Formula & Case & Functional & Remark & Shift of the vacuum level from the unmodified surface (against the potential deep in the slab) [eV] \\
\hline
silicon (111) surface, initially bare with a (2×2) adatom and rest-atom structure, with 1.3 × 10¹⁴ Br atoms/cm² adsorbed & periodic surface cell, 1.53 nm² in area & HSE06//r2SCAN+rVV10 & r2SCAN+rVV10 missed its lab check on level shifts & 0.19 \\
a rearranged form of bare β-Ga2O3(010), after adsorbing 7.3 HBr per nm² & 1.37 nm² cell & rev-vdW-DF2//r2SCAN+rVV10 & a rebuilt layer, which a real surface needn't reach & -0.11 \\
Ge(111) with top-site H termination (one H per top Ge atom) and 0.8 Cl per nm² substituted for H & periodic surface cell, 1.25 nm² in area & HSE06//r2SCAN+rVV10 & r2SCAN+rVV10 missed its lab check on level shifts & 0.32 \\
initially bare 4H-SiC(11-20) after adsorption of 3.7 S per nm² & periodic surface cell, 1.07 nm² in area & rev-vdW-DF2//r2SCAN+rVV10 & r2SCAN+rVV10 missed its lab check on level shifts & -0.06 \\
wurtzite ZnO(10-10) with 4.5 H/nm² adsorbed on the bare surface & periodic surface cell, 1.34 nm² in area & r2SCAN+rVV10 & - & 0.33 \\
diamond (100) surface, initially bare with (2×1) symmetric dimers, with 15.8 × 10¹⁴ Cl atoms/cm² adsorbed & periodic surface cell, 1.01 nm² in area & r2SCAN+rVV10 & a rebuilt layer, which a real surface needn't reach; r2SCAN+rVV10's magnetism here may be an artefact; this method missed its lab check on level shifts & 0.27 \\
surface obtained by adsorbing 3.1 HF per nm² on the bare (001) face of anatase TiO2 & periodic surface cell, 1.28 nm² in area & HSE06//r2SCAN+rVV10 & a rebuilt layer, which a real surface needn't reach; the starting surface has a lower form & 0.75 \\
amorphous HfO2 with 6.7 OH per nm², after adsorbing 0.8 HF per nm² & 1.20 nm² cell & HSE06//r2SCAN+rVV10 & a rebuilt layer, which a real surface needn't reach; one patch of a glass that a learned potential made & 0.11 \\
clean (110) surface of rutile-phase GeO2 following HF adsorption to a coverage of 0.9 molecules/nm² & periodic surface cell, 1.07 nm² in area & HSE06//r2SCAN+rVV10 & sensitive to the slab's thickness & -0.09 \\
restructured hexagonal La2O3(0001) surface, hydroxylated with OH groups, onto which 3.3 HCl per nm² have been adsorbed & periodic surface cell, 1.20 nm² in area & rev-vdW-DF2//r2SCAN+rVV10 & a rebuilt layer, which a real surface needn't reach & 1.54 \\
α-quartz SiO2(10-10) with 7.6 vicinal silanols per nm², after adsorbing 3.1 HCl per nm² & periodic surface cell, 1.31 nm² in area & r2SCAN+rVV10 & - & 0.15 \\